First-principles data

rhombohedral Co2AuSn4 in R-3m; DFT-r2SCAN; atomic volume 19.3 A^3/atom
rhombohedral As4Te3 in R-3m, (0001) biaxial strain, ε = +0.8%; PET-OMAD-S (machine-learned potential); ΔE vs. the undeformed cell 0.702 meV per atom; average in-plane stress (tensile positive) 0.576 GPa
triclinic Cr3As2O8 in P-1; MACE-MPA-0 (machine-learned potential) (remark: not the ground state); wavenumber of the lowest-lying optical phonon at the Brillouin zone centre (negative if imaginary) 83.19 cm^-1
Zn2AuGaSe4 in I-42m; DFT-HSE06; calculated E_g 1.33 eV
hexagonal TlGaSSe in P63mc; vdW-DF-cx (remark: doubtful: the gap is so narrow that the bands may be crossed or inverted); calculated E_g 0.13 eV
NbW2CN2 in Amm2, -3% uniaxial strain along [100], other dimensions held; MACE-MPA-0 (machine-learned potential); ΔE vs. the undeformed cell 22.13 meV per atom; σ_uniaxial (tensile > 0) -23.68 GPa
orthorhombic SrCuCrS3 in Cmcm, uud state; DFT-PBEsol; maximum atom-resolved spin moment 2.831 Bohr magnetons; ΔE relative to the FM-initialised state 13.82 meV per Cr atom
Pd3Se4 in C2/m; MACE-MPA-0 (machine-learned potential); atomic volume 20.2 A^3/atom
monoclinic Ba2SnTe3 in C2/c, under 1.5 GPa pressure; DFT-r2SCAN; harmonic average of the effective mass of holes over crystal directions 0.991 mₑ
Cd2AlIn3O8 in R-3m; DFT-HSE06; ΔH_f -1.73 eV atom⁻¹
Cr2TeO6 in P42/mnm, spins alternating (100) planes; DFT-PBEsol; maximum atom-resolved spin moment 2.558 Bohr magnetons; ΔE vs. ferromagnetic start -42.51 meV per Cr atom [experimental value: Cr2TeO6 (P42/mnm): ordered moment = 2.45 μB (for Cr, 4.2 K)]
trigonal SbAlAs2 in P3m1; MACE-MPA-0 (machine-learned potential); ΔH_f -0.06 eV atom⁻¹
Pb2SnZr3O9 in P4/mmm; DFT (LDA); calculated E_g 2.08 eV
rhombohedral Mn2Pd4InSb in R-3m; DFT-r2SCAN; total magnetic moment per atom 1.12 μ_B/atom
Mn2CoPb in F-43m; DFT-PBEsol; total magnetic moment per atom 1.79 μ_B/atom
orthorhombic Zn2Cd2S3Se in Pmm2; TASK; conduction-band effective mass 0.20 mₑ
rhombohedral VMoF6 in R-3; DFT-PBEsol; total magnetic moment per atom 0.62 μ_B/atom
trigonal RaSb2O6 in P-31m; LAK; ΔH_f -2.19 eV atom⁻¹
tetragonal Li2RaGeSe4 in I-42m, -0.8% strain applied along the [100] axis; DFT-HSE06; atomic volume 26.7 A^3/atom
tetragonal MnCu5P in P4/mmm; WC; mean density of states in a window of roughly ±0.2 eV centred on E_F 0.478 states/eV per atom; spin polarization around the Fermi energy -22.92 %; maximum atom-resolved spin moment 3.640 Bohr magnetons
trigonal Ge2Ga2Te5 in P-3m1, (0001) biaxial strain, ε = +1%; rev-vdW-DF2; mean density of states in a window of roughly ±0.2 eV centred on E_F 0.371 states/eV per atom; average in-plane stress (tensile positive) 0.732 GPa
monoclinic K2PbSnGeSe4 in Cm; DFT-PBEsol; atomic volume 28.6 A^3/atom
HfZrTi2Ni4Si4 in Cm, +2.4% uniaxial strain along [100]; DFT-PBEsol; atomic volume 14.3 A^3/atom
hexagonal Y2HfCu6 in P6/mmm; r2SCAN+D3(BJ)-ATM+SOC; atomic volume 16.7 A^3/atom